Relaxed structures from a DFT study of interstitial C in GaAl3P4 (P-43m)

They can include metastable forms and reference structures, such as a clean host or a free molecule. Learned potentials proposed many of the starting structures, and made any amorphous part.

A periodic cell (Al18CGa6P24, charge -2), relaxed in DD-RSH-CAM:
49
Lattice="-5.4726 -5.4726 5.4726 -5.4726 5.4726 5.4726 -5.4726 0 -10.9453" pbc="T T T"
Al -8.184 0.03 -8.206
P -6.76 1.414 -6.921
P -9.469 -1.348 -6.773
Ga -10.918 -0.011 -5.453
Ga -5.477 0.024 -5.519
Al -8.151 2.706 -5.476
Al -8.293 -2.816 -5.195
P -10.449 -3.91 -4.946
P -6.796 -1.314 -4.091
P -9.549 1.38 -4.074
P -12.234 -1.35 -4.003
C -9.151 -3.742 -3.653
Al -10.664 -2.8 -2.782
Al -2.849 -0.026 -2.849
Al -5.498 -2.724 -2.716
Al -13.651 0.024 -2.694
Al -8.173 0.011 -2.708
Al -10.965 2.693 -2.677
P -4.093 -1.406 -1.374
P -6.816 1.396 -1.358
P -9.561 4.157 -1.437
P -9.536 -1.302 -1.297
P -12.375 1.4 -1.249
Al -8.154 -2.689 0.022
Ga -10.949 0.02 0.047
Ga -5.46 -0.033 -0.004
Al -8.238 2.754 -0.041
P -9.616 -4.042 1.307
P -4.057 1.345 1.307
P -6.779 -1.392 1.447
P -12.374 -1.308 1.412
P -9.564 1.401 1.403
P -6.864 4.061 1.358
Al -10.949 -2.683 2.74
Al -8.198 -0.012 2.746
Al -13.743 0.253 2.694
Al -5.461 2.651 2.672
Al -5.414 -2.77 2.895
P -6.971 -4.206 3.956
P -4.058 3.956 4.005
P -9.51 -1.407 4.142
P -6.838 1.358 4.106
P -12.269 1.364 4.169
Ga -5.712 5.094 5.226
Al -8.037 -2.777 5.517
Ga -10.921 -0.044 5.499
Al -8.264 2.646 5.497
P -9.61 1.335 6.909
P -6.936 3.954 6.888

A periodic cell (Al18CGa6P24, charge +4), relaxed in DD-RSH-CAM with forces of up to 0.18 eV/Å left:
49
Lattice="-5.4726 -5.4726 5.4726 -5.4726 5.4726 5.4726 -5.4726 0 -10.9453" pbc="T T T"
P -6.883 1.35 -6.871
Al -8.271 -2.683 -5.728
Ga -5.225 0.221 -5.73
Al -8.203 2.704 -5.443
P -9.565 1.328 -4.129
P -4.082 1.358 -4.078
P -12.293 4.089 -4.075
P -9.274 -3.867 -3.863
P -7.069 -1.668 -3.876
C -7.858 -3.076 -3.086
Al -10.95 2.661 -2.783
Al -2.682 0.012 -2.744
Al -5.505 2.708 -2.741
Al -11.025 -2.608 -2.639
Al -8.33 0.051 -2.619
P -7.076 -3.87 -1.679
P -14.96 -1.418 -1.416
P -6.822 1.335 -1.383
P -12.335 1.364 -1.397
P -9.695 -1.271 -1.266
P -4 -1.301 -1.312
P -9.624 3.948 -1.312
Ga -5.467 -0.001 0.005
Al -8.155 2.662 0.019
Al -8.318 -2.605 0.055
Ga -11.03 0.092 0.086
P -6.827 -1.382 1.35
P -4.104 1.377 1.341
P -12.315 -1.403 1.367
P -9.537 1.353 1.391
P -6.85 4.08 1.367
Al -5.469 -2.75 2.681
Al -8.158 -0.004 2.728
Al -2.755 0.012 2.667
Al -5.452 2.695 2.726
Al -13.727 -0.254 2.779
Al -10.68 2.785 2.791
P -9.524 -1.429 4.021
P -4.166 -1.308 3.997
P -6.805 -4.073 4.088
P -6.823 1.363 4.085
Ga -5.683 5.175 5.181
Al -8.151 2.717 5.448
Al -8.199 -2.773 5.47
Ga -5.487 -0.002 5.456
Ga -10.639 -0.303 5.692
P -6.846 -1.387 6.803
P -9.543 1.39 6.812
Al -8.179 -0.002 8.168

A periodic cell (Al18CGa6P24, charge +3, net moment 1 μB), relaxed in DD-RSH-CAM with forces of up to 0.10 eV/Å left:
49
Lattice="-5.4726 -5.4726 5.4726 -5.4726 5.4726 5.4726 -5.4726 0 -10.9453" pbc="T T T"
P -6.875 1.351 -6.844
Al -8.244 -2.706 -5.683
Ga -5.259 0.163 -5.685
Al -8.212 2.703 -5.441
P -9.581 1.348 -4.113
P -4.102 1.359 -4.073
P -12.295 4.103 -4.076
P -9.316 -3.885 -3.877
P -7.071 -1.634 -3.874
C -7.807 -3.144 -3.141
Al -10.954 2.681 -2.767
Al -10.995 -2.652 -2.67
Al -8.302 0.027 -2.654
Al -2.704 0.016 -2.736
Al -5.509 2.708 -2.732
P -7.07 -3.881 -1.636
P -14.978 -1.415 -1.415
P -6.842 1.347 -1.375
P -12.331 1.355 -1.403
P -9.675 -1.298 -1.289
P -4.031 -1.315 -1.328
P -9.594 3.97 -1.332
Al -8.293 -2.649 0.028
Ga -5.479 0 0.003
Al -8.16 2.68 0.026
Ga -11.006 0.063 0.059
P -4.099 1.373 1.342
P -12.307 -1.411 1.358
P -6.844 -1.38 1.353
P -9.537 1.349 1.381
P -6.846 4.107 1.369
Al -5.474 -2.73 2.69
Al -8.156 0.008 2.729
Al -2.749 0.02 2.692
Al -5.457 2.701 2.719
Al -13.699 -0.213 2.755
Al -10.729 2.764 2.766
P -9.516 -1.426 4.023
P -4.14 -1.328 4.017
P -6.807 -4.074 4.089
P -6.823 1.377 4.098
Ga -5.636 5.228 5.228
Al -8.167 2.736 5.45
Al -8.192 -2.761 5.477
Ga -5.475 -0.003 5.459
Ga -10.678 -0.255 5.636
P -6.845 -1.375 6.816
P -9.559 1.396 6.813
Al -8.191 0 8.169

A periodic cell (Al18CGa6P24), relaxed in DD-RSH-CAM with forces of up to 0.17 eV/Å left:
49
Lattice="-5.4726 -5.4726 5.4726 -5.4726 5.4726 5.4726 -5.4726 0 -10.9453" pbc="T T T"
P -6.838 1.387 -6.987
Al -8.207 -2.704 -5.558
Ga -5.401 0.092 -5.647
Al -8.21 2.686 -5.583
P -6.858 -1.202 -4.322
P -9.564 -4.107 -4.216
P -9.587 1.398 -4.157
Al -5.693 -2.673 -2.971
Al -10.9 -2.746 -2.822
Al -8.187 0.05 -2.832
Al -10.912 2.795 -2.787
Al -13.663 0.016 -2.741
Al -2.839 -0.041 -2.706
P -9.506 -1.369 -1.469
P -9.454 4.19 -1.501
P -4.273 -1.446 -1.419
P -12.272 1.401 -1.422
P -6.855 1.385 -1.412
P -6.622 -3.982 -0.71
Ga -10.898 -0.009 -0.091
Al -8.25 2.737 -0.062
Ga -5.517 0.009 -0.011
Al -8.215 -2.484 0.154
P -12.24 -1.488 1.189
P -9.531 -4.083 1.315
P -1.407 -1.378 1.318
P -9.627 1.408 1.324
P -4.13 1.376 1.348
P -6.88 -1.195 1.525
P -6.97 3.925 1.531
Al -13.525 -0.019 2.454
Al -10.938 -2.75 2.697
Al -5.535 -2.727 2.74
Al -2.755 -0.01 2.67
Al -8.309 0.129 2.824
Al -5.489 2.654 2.803
C -12.402 1.418 3.115
P -6.914 -4.117 4.075
P -9.639 -1.359 4.114
P -4.132 -1.356 4.05
P -6.888 1.385 4.193
Ga -5.507 5.467 5.415
Al -8.24 -2.729 5.458
Ga -5.491 -0.019 5.472
Al -8.314 2.743 5.469
Ga -10.974 -0.278 5.749
P -6.855 -1.381 6.829
P -9.619 1.35 6.882
P -9.581 -1.37 9.534

A periodic cell (Al18CGa6P24), relaxed in DD-RSH-CAM with forces of up to 0.29 eV/Å left:
49
Lattice="-5.4726 -5.4726 5.4726 -5.4726 5.4726 5.4726 -5.4726 0 -10.9453" pbc="T T T"
P -6.846 1.392 -6.965
Al -8.22 -2.711 -5.564
Ga -5.439 0.067 -5.615
Al -8.205 2.703 -5.554
P -9.627 -4.09 -4.259
P -6.862 -1.262 -4.281
P -9.573 1.39 -4.141
P -4.158 1.376 -4.098
Al -10.923 -2.743 -2.825
Al -8.188 0.022 -2.812
Al -10.911 2.791 -2.785
Al -13.634 0.007 -2.702
Al -2.845 -0.037 -2.722
Al -5.513 2.748 -2.749
P -9.518 -1.4 -1.456
P -9.477 4.204 -1.495
P -4.251 -1.472 -1.432
P -12.256 1.403 -1.402
P -6.864 1.377 -1.406
P -6.66 -3.97 -0.708
Ga -10.883 -0.007 -0.079
Al -8.22 2.766 -0.083
Ga -5.513 -0.011 -0.031
Al -8.297 -2.569 0.19
P -12.271 -1.426 1.23
P -1.405 -1.372 1.329
P -9.542 1.391 1.289
P -4.142 1.371 1.339
P -6.876 -1.257 1.477
P -6.926 4.012 1.458
Al -13.612 0.05 2.452
Al -11.087 2.724 2.472
Al -5.525 -2.735 2.748
Al -2.757 0.001 2.674
Al -8.261 0.098 2.793
Al -5.5 2.686 2.765
C -12.399 1.415 3.099
P -6.928 -4.117 4.062
P -9.612 -1.355 4.1
P -4.133 -1.347 4.05
P -4.105 4.087 4.063
P -6.881 1.398 4.164
Ga -5.531 5.457 5.389
Al -8.24 -2.735 5.457
Ga -5.489 -0.002 5.468
Al -8.294 2.742 5.474
Ga -10.855 -0.188 5.735
P -6.861 -1.37 6.819
P -9.547 1.368 6.942

A periodic cell (Al18CGa6P24, net moment 2 μB), relaxed in HSE06:
49
Lattice="-5.4726 -5.4726 5.4726 -5.4726 5.4726 5.4726 -5.4726 0 -10.9453" pbc="T T T"
P -6.844 1.362 -6.945
Al -8.21 -2.725 -5.553
Ga -5.444 0.042 -5.593
Al -8.205 2.691 -5.553
P -9.64 -4.098 -4.268
P -6.839 -1.303 -4.262
P -9.561 1.363 -4.139
P -4.181 1.359 -4.073
Al -10.935 -2.761 -2.819
Al -8.176 -0.01 -2.806
Al -10.894 2.779 -2.782
Al -2.817 -0.053 -2.744
Al -13.613 -0.007 -2.703
Al -5.528 2.751 -2.744
P -9.534 -1.413 -1.453
P -9.474 4.2 -1.484
P -4.224 -1.474 -1.435
P -12.243 1.39 -1.392
P -6.86 1.36 -1.409
P -6.729 -4.016 -0.714
Ga -10.885 -0.027 -0.071
Al -8.183 2.773 -0.086
Ga -5.506 -0.028 -0.046
Al -8.339 -2.608 0.191
P -12.288 -1.425 1.234
P -9.507 1.37 1.253
P -4.125 1.351 1.312
P -6.86 -1.299 1.441
P -6.871 4.032 1.427
Al -13.633 0.061 2.455
Al -11.021 2.677 2.474
Al -5.506 -2.749 2.735
Al -2.75 -0.009 2.665
Al -5.47 2.68 2.739
Al -8.228 0.073 2.759
C -12.341 1.368 3.066
P -6.909 -4.131 4.05
P -4.117 -1.36 4.048
P -9.599 -1.352 4.086
P -6.849 1.377 4.133
P -4.099 4.086 4.061
Al -8.224 -2.741 5.441
Ga -5.528 5.443 5.383
Ga -5.466 -0.011 5.457
Al -8.255 2.731 5.45
Ga -10.802 -0.142 5.709
P -6.843 -1.373 6.809
P -6.86 4.087 6.796
P -9.506 1.371 6.935

A periodic cell (Al18CGa6P24, net moment 2 μB), relaxed in DD-RSH-CAM:
49
Lattice="-5.4726 -5.4726 5.4726 -5.4726 5.4726 5.4726 -5.4726 0 -10.9453" pbc="T T T"
P -6.849 1.363 -6.947
Al -8.21 -2.724 -5.553
Ga -5.443 0.041 -5.593
Al -8.206 2.69 -5.553
P -9.636 -4.093 -4.263
P -6.842 -1.307 -4.256
P -9.558 1.366 -4.135
P -4.178 1.362 -4.068
Al -10.937 -2.762 -2.817
Al -8.176 -0.01 -2.805
Al -10.894 2.779 -2.781
Al -2.817 -0.053 -2.743
Al -13.612 -0.005 -2.704
Al -5.528 2.751 -2.744
P -9.532 -1.416 -1.457
P -9.47 4.197 -1.488
P -4.221 -1.479 -1.439
P -12.245 1.394 -1.394
P -6.862 1.363 -1.412
P -6.733 -4.008 -0.72
Ga -10.885 -0.027 -0.07
Al -8.183 2.774 -0.086
Ga -5.506 -0.03 -0.046
Al -8.341 -2.607 0.191
P -12.291 -1.43 1.237
P -9.502 1.373 1.256
P -4.122 1.354 1.315
P -6.863 -1.302 1.445
P -6.875 4.029 1.429
Al -13.631 0.061 2.455
Al -11.02 2.674 2.474
Al -5.507 -2.749 2.735
Al -2.75 -0.009 2.665
Al -5.471 2.681 2.739
Al -8.227 0.074 2.76
C -12.338 1.365 3.061
P -6.912 -4.128 4.047
P -4.114 -1.364 4.045
P -9.597 -1.354 4.081
P -6.852 1.381 4.13
Al -8.225 -2.741 5.44
Ga -5.527 5.444 5.384
Ga -5.467 -0.011 5.457
Al -8.255 2.731 5.451
Ga -10.804 -0.14 5.706
P -6.847 -1.377 6.812
P -6.863 4.084 6.799
P -9.504 1.375 6.938
P -9.568 -1.389 9.53

A periodic cell (Al18CGa6P24, charge +1, atomic moments summing to 0.5 μB), relaxed in r2SCAN with forces of up to 0.21 eV/Å left:
49
Lattice="-5.4726 -5.4726 5.4726 -5.4726 5.4726 5.4726 -5.4726 0 -10.9453" pbc="T T T"
P -6.814 -1.352 -9.558
P -6.845 1.375 -6.759
Al -8.061 -2.476 -5.674
Ga -10.916 0.013 -5.442
Ga -5.492 0.008 -5.379
Al -8.196 2.762 -5.39
P -9.638 -4.051 -4.817
P -12.171 -1.457 -4.063
P -9.56 1.37 -4.06
P -4.137 1.407 -4.053
P -6.863 -1.364 -4.009
C -9.523 -4.094 -3.169
Al -13.593 -0.043 -2.761
Al -5.474 -2.747 -2.661
Al -8.215 0.036 -2.653
Al -2.769 0.003 -2.742
Al -10.916 2.747 -2.714
Al -10.832 -2.724 -2.492
P -4.09 -1.367 -1.339
P -12.289 1.357 -1.347
P -6.83 1.39 -1.315
P -6.811 -4.08 -1.243
P -9.552 -1.27 -1.212
P -9.627 4.044 -1.226
Ga -5.463 -0.011 0.011
Al -8.196 -2.704 0.093
Ga -10.968 0.049 0.14
Al -8.2 2.709 0.086
P -4.088 1.39 1.322
P -6.816 -1.342 1.425
P -6.833 4.106 1.41
P -12.404 -1.274 1.483
P -9.568 1.381 1.469
Al -5.422 -2.729 2.719
Al -2.698 0.105 2.688
Al -5.469 2.682 2.713
Al -10.977 -2.686 2.789
Al -8.195 0.001 2.802
Al -13.741 0.014 3.017
P -4.091 -1.247 4.012
P -4.026 4.009 4.018
P -6.849 -4.083 4.054
P -6.82 1.371 4.144
P -9.558 -1.366 4.151
Ga -5.6 5.237 5.203
Al -8.162 -2.722 5.49
Ga -10.908 -0.011 5.537
Al -8.194 2.736 5.496
P -9.512 1.347 6.878
